According to DFT (r2SCAN), BaAg2AlSn [No. 44] has a density of electronic states g(E) within roughly 0.2 eV on either side of the Fermi level of 0.371 states/eV per atom, an orientationally averaged unscreened plasma frequency of 4.322 eV and a ρ0λ averaged over transport directions of 21.90 10⁻¹⁶ Ω m². According to DFT-PBEsol, ScPb [No. 63] has a density of electronic states g(E) within roughly 0.2 eV on either side of the Fermi level of 0.636 states/eV per atom and an average vF of 4.223 10⁵ m/s. At the optB88-vdW level, YTiGe [P4/nmm] shows a density of electronic states g(E) within roughly 0.2 eV on either side of the Fermi level of 1.057 states/eV per atom. At the DFT-PBEsol level, HfSn2 [No. 63] (-2.25% (001) biaxial strain) shows a density of electronic states g(E) within roughly 0.2 eV on either side of the Fermi level of 0.374 states/eV per atom, a strain-induced change in total energy of 9.243 meV per atom and an average in-plane stress (tensile positive) of -3.079 GPa. At the DFT (LDA) level, Y3CuZn2 [P-3m1] shows a density of electronic states g(E) within roughly 0.2 eV on either side of the Fermi level of 1.062 states/eV per atom. At the AM05 level, Ba2MnZn2As2O2 [No. 139] (+1% (001) biaxial strain) shows a density of electronic states g(E) within roughly 0.2 eV on either side of the Fermi level of 0.177 states/eV per atom, a spin polarization near EF of -48.95 % and a largest atomic spin magnetic moment of 4.216 μ_B. At the r2SCAN+D3(BJ) level, HfMoS4 [No. 160] shows a density of electronic states g(E) within roughly 0.2 eV on either side of the Fermi level of 0.198 states/eV per atom. At the r2SCAN+SOC level, Pt2Cu [No. 15] (at the lattice parameters of Al2Cu) shows a density of electronic states g(E) within roughly 0.2 eV on either side of the Fermi level of 1.128 states/eV per atom. At the DFT (LDA) level, MoP2 (molybdenum diphosphide) [No. 36] (-1% (100) biaxial strain) shows a density of electronic states g(E) within roughly 0.2 eV on either side of the Fermi level of 0.171 states/eV per atom, a strain-induced change in total energy of 4.029 meV per atom and an average in-plane stress (tensile positive) of -4.469 GPa. At the hybrid DFT (HSE06) level, SrCaAuAg [No. 216] shows a density of electronic states g(E) within roughly 0.2 eV on either side of the Fermi level of 0.690 states/eV per atom, an average vF of 6.430 10⁵ m/s, a Voigt–Reuss–Hill shear modulus of 14.50 GPa, a VRH Young's modulus of 38.32 GPa, a single-crystal elastic constant C11 of 57.07 GPa and a single-crystal elastic constant C12 of 25.15 GPa. At the DFT-PBEsol level, HfPd [No. 129] shows a density of electronic states g(E) within roughly 0.2 eV on either side of the Fermi level of 0.820 states/eV per atom. At the DFT-PBEsol level, WV3N4 [No. 25] (at the lattice parameters of WMo3N4) shows a density of electronic states g(E) within roughly 0.2 eV on either side of the Fermi level of 0.427 states/eV per atom. At the DFT (r2SCAN) level, YAlH6 [No. 166] shows a density of electronic states g(E) within roughly 0.2 eV on either side of the Fermi level of 0.024 states/eV per atom. At the N12 level, Nb3W2Mo [No. 10] shows a density of electronic states g(E) within roughly 0.2 eV on either side of the Fermi level of 0.642 states/eV per atom. At the DFT (LDA) level, TaCu2Al [No. 123] (remark: doubtful) shows a density of electronic states g(E) within roughly 0.2 eV on either side of the Fermi level of 0.489 states/eV per atom and an average vF of 5.865 10⁵ m/s. According to DFT (LDA), Sn2Si3C4Ge [No. 119] has a density of electronic states g(E) within roughly 0.2 eV on either side of the Fermi level of 0.132 states/eV per atom. According to HSE12s, PdNiGe [No. 129] has a density of electronic states g(E) within roughly 0.2 eV on either side of the Fermi level of 0.130 states/eV per atom. At the r2SCAN+D3(BJ)-ATM level, Zr2HfN [No. 194] shows a density of electronic states g(E) within roughly 0.2 eV on either side of the Fermi level of 0.834 states/eV per atom. At the PBEsol+SOC level, Y3PtNi2 [No. 123] shows a density of electronic states g(E) within roughly 0.2 eV on either side of the Fermi level of 0.656 states/eV per atom. At the DFT-PBEsol level, SnGe [P3m1] (at 3 GPa) shows a density of electronic states g(E) within roughly 0.2 eV on either side of the Fermi level of 0.150 states/eV per atom. At the SCAN+rVV10 level, Ti6AuAs2 [P-62m] shows a density of electronic states g(E) within roughly 0.2 eV on either side of the Fermi level of 0.628 states/eV per atom. At the DFT (LDA) level, Ti4NiGaC2 [No. 187] shows a density of electronic states g(E) within roughly 0.2 eV on either side of the Fermi level of 0.474 states/eV per atom. According to r2SCAN+SOC, YPdAu4 [R3m] (remark: doubtful: the average over energy may be far from the value at the Fermi level itself, and can even change the other way) has a density of electronic states g(E) within roughly 0.2 eV on either side of the Fermi level of 0.477 states/eV per atom. At the rev-vdW-DF2 level, Nb2Ge [No. 129] shows a density of electronic states g(E) within roughly 0.2 eV on either side of the Fermi level of 0.558 states/eV per atom.